Computed values

Compound, Case, Method, Remark, Result
attack of aqueous HF on SiH2(SiH3)–H (molecular model of Si) with Si–H bond rupture, "3 further explicit waters, etchant at 1 mol/L, direct path with no adduct", DLPNO-CCSD(T)/CBS//B3LYP-D4 plus ωB97M-V/SMD solvation, this method missed its lab check, "G_rel of the reactant complex (RC) at 25 °C, with the infinitely separated reactants set to zero 29.9 kJ/mol; relative Gibbs free energy of the TS for Si–F formation, Si–H cleavage and 4 H transfers at 25 °C (separated reactants = 0) 102.4 kJ/mol; ΔG_PC relative to isolated reactants (T = 25 °C) -37.9 kJ/mol"
the aqueous cleavage of the Si-C bond of Si(OH)3-CH3 (a cluster model of a low-k organosilicate) by H3PO4, "3 further explicit waters, etchant at 1 mol/L, dissociative path", ωB97M-V/SMD//B3LYP-D4, this method missed its lab check, "G_rel of the reactant complex (RC) at 25 °C, with the infinitely separated reactants set to zero 18.0 kJ/mol; Gibbs energy of the first transition state relative to the separated reactants (Si-C breaks and 2 H transfers, 25 °C) 173.2 kJ/mol; ΔG(intermediate) vs. separated reactants (bond broken, site left vacant, 25 °C) 138.4 kJ/mol; relative Gibbs energy of TS2 at 25 °C (forming Si–O bond, 4 H transfers, separated reactants = 0) 151.1 kJ/mol; ΔG_PC relative to isolated reactants (T = 25 °C) -72.9 kJ/mol"
aqueous-phase oxidation of InCl2(H2O)-NH2 (a model cluster for InN) with H2O2 at the In-N bond, "3 further explicit waters, etchant at 1 mol/L, multistep oxidation", ωB97M-V/C-PCM//B3LYP-D4, this method missed its lab check; includes the metal's uptake of water; the metal may hold too few waters, "G_rel of the reactant complex (RC) at 25 °C, with the infinitely separated reactants set to zero 3.2 kJ/mol; Gibbs energy with respect to the infinitely separated reactants of the intermediate with the bond intact and a new group other than water coordinated to the metal at 25 °C -17.8 kJ/mol; ΔG_PC relative to isolated reactants (T = 25 °C) -109.2 kJ/mol"
aqueous reaction of water with the SiO2 model cluster Si(OH)3-OSi(OH)3 that breaks the Si–O bond, "1 further explicit water, in pure water, associative path", DLPNO-CCSD(T)/CBS//B3LYP-D4 plus ωB97M-V/SMD solvation, this method missed its lab check, "G_rel of the reactant complex (RC) at 25 °C, with the infinitely separated reactants set to zero 5.4 kJ/mol; Gibbs free energy of the first transition state (Si-O bond formation) relative to the separated reactants at 25 °C 64.4 kJ/mol; Gibbs energy of the addition intermediate at 25 °C measured from the isolated reactants 64.7 kJ/mol; ΔG_TS2 (Si-O breaking + 2 H transfers, T = 25 °C, relative to the free reactants) 117.2 kJ/mol; ΔG_PC relative to isolated reactants (T = 25 °C) 24.3 kJ/mol"